DFT results

Compound; Symmetry; System; Theory; Remark; Result
SiCl4 adsorbed on hydroxylated bixbyite In2O3(111), with 3.4 bridging OH per nm²; -; coverage 0.56 per nm², reacted: split into SiCl3 (on O) and Cl (on In), 1 Si-Cl bond opened; HSE06-D3//r2SCAN+rVV10; "not checked against measurements; other products may be lower"; reactive adsorption energy relative to the gas-phase molecule (negative = exothermic) -3.10 eV
Si(100)-(2×1), with one OH and one H on each dimer, and every OH on the same side of the row; -; reaction O-H* + SiH2(NEt2)2 → O-SiH2(NEt2)* + HNEt2 (first ligand exchange), 1.18 nm² cell; ωB97M-V//r2SCAN+rVV10; r2SCAN+rVV10 missed its lab check on barriers; maximum uphill energy along the full pathway through desorption, from any state to any later one 0.54 eV
amorphous In-Ga-Zn oxide (In:Ga:Zn = 1:1:4); -; 84 O atoms, defect-free, quenched sample 3; HSE06 on r2SCAN geometries; "such values missed their lab check; a learned potential made the glass"; "mean absolute ¹⁷O quadrupolar coupling constant C_Q over all sites 3.22 MHz; mean absolute ¹⁷O quadrupolar coupling constant C_Q over the 21 sites coordinated by 3 metal atoms 4.84 MHz; mean absolute ¹⁷O quadrupolar coupling constant C_Q over the 63 sites coordinated by 4 metal atoms 2.67 MHz"
ionizing collision of an electron with a free HfH2Cl2 molecule producing HfHCl2 + H⁺ + 2e; -; -; r2SCAN-D4//ωB97X-D3(BJ); not checked against measurements; thermodynamic threshold (T = 0 K) 16.81 eV
extra Li atom in amorphous hydrogenated SiC (SiC:H) containing 42% H; -; Fermi level in the centre of the gap; r2SCAN+rVV10 on r2SCAN geometries; "not checked against measurements; the glass is a bond-switching model"; preferred charge state 1 e
gas-phase dissociative ionization e⁻ + Mn(MeCp)(CO)3 → Mn(CO)3 + MeCp⁺ + 2 e⁻; -; -; PBE0-D3(BJ)//ωB97X-D3(BJ); "the double hybrid and the other functionals disagree; a ground state's spin is unsure"; thermodynamic threshold (T = 0 K) 12.31 eV
β-Si3N4(0001) surface terminated with 6.0 NH2 and 6.0 NH per nm²; -; band of the N-H stretch of weakly hydrogen-bonded NH bonded to two Si (2 modes per cell) at the reacting site before the step Mo(CO)6 → Mo(CO)5* + CO, 1.5 nm² per periodic cell; r2SCAN+rVV10; "such values missed their lab check in r2SCAN+rVV10; rough for a hydrogen-bonded group"; anharmonicity-corrected wavenumber (Morse model) 3222 1/cm
P21/c monoclinic phase of HfO2 with Sc dopants on 3.12% of cation sites and Ta co-dopants on 3.12%; -; zero pressure, one Hf30ScTaO64 SQS; r2SCAN+rVV10; not checked against measurements; relative energy with respect to the ferroelectric Pca2_1 phase -45.0 meV per formula unit
dissociation of adsorbed SiBr2N(CH3)2 into SiBrN(CH3)2* and Br* on Si-terminated TaSi2(10-12); -; -; harmonic transition-state theory on r2SCAN+rVV10//rev-vdW-DF2; the same calculation in rev-vdW-DF2 missed its lab check on barriers; "log10 of the rate constant of the forward reaction in s⁻¹ at 200 °C 8.1; log10 of the rate constant of the forward reaction in s⁻¹ at 300 °C 9.0; log10 of the rate constant of the forward reaction in s⁻¹ at 400 °C 9.6; log10 of the backward rate constant in site⁻¹ s⁻¹ at 300 °C and unit coverages 4.8"
free pair of neutral calcium and iodine atoms; -; zero of energy at infinitely separated atoms, lowest electronic state obtained; scalar-relativistic Hartree-Fock; not checked against measurements; "pair potential V(r) at r = 1.2 Å 94.59 eV; pair potential V(r) at r = 1.3 Å 67.11 eV; pair potential V(r) at r = 1.4 Å 48.41 eV; pair potential V(r) at r = 1.5 Å 34.80 eV; pair potential V(r) at r = 1.6 Å 25.06 eV; pair potential V(r) at r = 1.8 Å 12.21 eV"
gaseous Pt(PF3)3; -; name: tris(trifluorophosphine)platinum; binary-encounter-Bethe (BEB) theory on Hartree-Fock orbitals with an ωB97M-V threshold; "not checked against measurements; Hartree-Fock's electronic state may differ from DFT's"; "rate coefficient for ionization by electron impact (Maxwell–Boltzmann distribution, k_BT_e = 2 eV) 3e-16 m³/s; rate coefficient for ionization by electron impact (Maxwell–Boltzmann distribution, k_BT_e = 3 eV) 2.3e-15 m³/s; rate coefficient for ionization by electron impact (Maxwell–Boltzmann distribution, k_BT_e = 5 eV) 1.6e-14 m³/s; rate coefficient for ionization by electron impact (Maxwell–Boltzmann distribution, k_BT_e = 10 eV) 9.6e-14 m³/s"
clean tungsten (110) surface; -; "reaction C4H9* + H2O → C4H10 + OH* at a full inhibitor layer of butanethiol (bound by BuSH → C4H9* + S* + ½ H2; 2.7 per nm²), in-plane cell area 1.48 nm²"; RPBE//r2SCAN+rVV10; "r2SCAN+rVV10 missed its lab check on layers' densities and losses; includes a rearrangement of the surface"; activation energy from the adsorbed state 0.92 eV
interstitial H near the interface of amorphous HfO2 on amorphous InGaZnO4; -; 0.5 Å into the amorphous HfO2 from interface 1, bonded to 1 O at charge +1, bonded to 1 In + 1 Zn at charge -1, Fermi level at the VBM of amorphous InGaZnO4, against H2 molecules; r²SCAN; "one site in one model; not checked against measurements"; "defect formation energy E_f for q = +1 -2.44 eV; defect formation energy E_f for q = -1 3.36 eV"
wet-etch step in which HF in water breaks the Ge-Si bond of the SiGe cluster model Ge(SiH3)(OH)2-SiH3; -; with 3 extra explicit water molecules and 1 M etchant, via a direct route with no adduct, other than the lowest route identified; ωB97M-V/C-PCM//B3LYP-D4; "this method missed its lab check; ωB97M-V's barriers for Ge and SiGe are far above those from measured etch rates"; overall free-energy barrier ΔG‡ (25 °C, largest climb from the reactants or any earlier minimum) 157.5 kJ/mol
Si0.5Ge0.5(100)-(2×1), with one F on each dimer atom; -; "etch step (*Ge)SiF3 + HF(g) → *GeH + SiF4(g) (HF breaking the last Si-Ge back bond; once the site has reacted with 2 F2), 1.22 nm² cell, Si site starting with 1.56, 1.59 and 1.59 Å bonds to F and one 2.36 Å bond to Ge"; r2SCAN+rVV10; one random arrangement of the alloy; zero-point energy correction to the pre-reaction adsorption energy 0.08 eV
m-HfO2; -; interstitial H atom adjacent to W incorporated on the Hf sublattice, lowest-energy configuration for each charge state; DD-r2SCAN; "the supercell may bias an open shell's anisotropy; not checked against measurements"; "minimum eigenvalue of the elastic dipole tensor P(q = -1), electron chemical potential at the VBM (positive for a defect that expands the host) 0.9 eV; elastic dipole P_mid (intermediate eigenvalue, positive for outward expansion of the crystal), charge -1, EF = VBM 2.9 eV; maximum principal elastic dipole, charge -1, EF − E_VBM = 0 (positive for expansion) 9.1 eV"
the gas-phase dissociative electron attachment e⁻ + Si(iPr)F3 → SiF3 + iPr⁻; -; -; PBE0-D3(BJ)//ωB97X-D3(BJ); not checked against measurements; thermodynamic threshold (T = 0 K) 4.22 eV
low-density a-InGaZnO4 (ρ = 4.75 g/cm³); -; "Ga atom (neighbours O at 1.82, 1.85 and 1.88 Å; H at 1.62 Å; nearest metal Zn at 2.96 Å; 1.62 Å from the defect) at an O vacancy holding two H (charge +2; as one H on metal and a hydroxyl; the missing O was bonded to 2 In, 1 Ga and 1 Zn; nearest metals Zn at 2.0 Å, Ga at 2.1 Å, In at 2.6 Å, In at 2.7 Å and Ga at 3.3 Å)"; r2SCAN ΔSCF; "not checked against measurements; a learned potential made the glass; without the cell's charged background, about 0.2 eV higher per unit of positive charge"; core-electron binding energy shift ΔCEBE of Ga 2p from the Ga mean in the defect-free film 0.19 eV
gaseous RhF(NH2); -; name: amidofluororhodium; ωB97M-V//ωB97X-D3(BJ); "not checked against measurements; a ground state's spin is unsure"; "AIE 9.16 eV; vertical electron affinity EA_v 1.82 eV; AEA 1.97 eV"
gas-phase reaction MoO2Br2 + Si(NH2)(OSiH3)3 → MoO2(NH2)Br + SiBr(OSiH3)3; -; "second reactant: a molecular model of an amino group on oxide; surface modeled: silicon oxynitride"; transition-state theory with Eckart tunneling on PW6B95-D3(BJ)//ωB97X-D3(BJ); "not checked against measurements; another of the model's groups binds in the highest saddle, which may lie too low"; "log10(k∞/cm³ molecule⁻¹ s⁻¹) at 100 °C -21.1; log10(k∞/cm³ molecule⁻¹ s⁻¹) at 200 °C -20.6; log10(k∞/cm³ molecule⁻¹ s⁻¹) at 300 °C -20.1; log10(k∞/cm³ molecule⁻¹ s⁻¹) at 400 °C -19.8"
gas-phase ion-pair formation e⁻ + HfEt → Hf⁺ + C2H5⁻ + e⁻; -; -; ωB97M-V//ωB97X-D3(BJ); "not checked against measurements; spin-contaminated; an atom's spin-orbit lowering may be too small"; thermodynamic threshold (T = 0 K) 9.41 eV
gas-phase reaction AsH2Me → AsH + CH4; -; -; ωB97M-V//PBE0-D3(BJ); not checked against measurements; "molar enthalpy of reaction, Δ_rH_m, at 298 K 112.8 kJ/mol; Gibbs free energy change of the reaction at 298 K and 1 bar 76 kJ/mol; Gibbs free energy change of the reaction at 500 K and 1 bar 52 kJ/mol; Gibbs free energy change of the reaction at 700 K and 1 bar 27 kJ/mol"
CSi; P63mc; V dopant on the Si sublattice at the C core of the 30° Shockley partial on the basal plane, 4H polytype, Burgers vector 1/3⟨1-100⟩, line along ⟨11-20⟩, glide plane (0001), core structure: glide set, with its core atoms paired along the line, one defect per 12.3 Å of line; dielectric-dependent r2SCAN hybrid on r2SCAN geometries; the same calculation in r2SCAN missed its lab check in Si; binding energy to the dislocation in charge state 0 (positive = attractive) 0.77 eV
second transition state in the aqueous cleavage of the Si-N bond of Si(NH2)3-NH2 (a cluster model of silicon nitride) by F⁻; -; "3 further explicit waters, etchant at 1 mol/L, associative path; at this point: H transfer"; ωB97M-V/SMD//B3LYP-D4; -; "Wiberg bond index (WBI) for the Si-N bond to the departing group 0.52; IAO partial charge of the central Si 1.75 e; charge of the departing N atom in the intrinsic atomic orbital basis -0.90 e"